{"compound": "AgBC4N4", "space_group": "P-43m", "system": "Cr substituting for B, 1 in 4", "method": "r²SCAN+rVV10", "calculated max. energy gap near E_F [eV]": 1.687, "calculated HOMO-LUMO gap [eV]": 0.000}
{"compound": "monoclinic ordered CdS0.125Se0.125Te0.75", "space_group": "Cm, No. 8", "system": "neutral missing Te atom (v_{Te}) (site 5 of 6), 32-atom host supercell", "method": "DFT (LDA)", "calculated max. energy gap near E_F [eV]": 0.489, "calculated HOMO-LUMO gap [eV]": 0.489}
{"compound": "Zn4SSe3", "space_group": "P-43m", "system": "neutral Zn interstitial, 32-atom cell", "method": "DFT (LDA)", "calculated max. energy gap near E_F [eV]": 0.941, "calculated HOMO-LUMO gap [eV]": 0.000}
{"compound": "triclinic Ga3BAs4", "space_group": "P1, No. 1", "method": "DFT-HSE06", "calculated max. energy gap near E_F [eV]": 1.094, "calculated HOMO-LUMO gap [eV]": 1.094}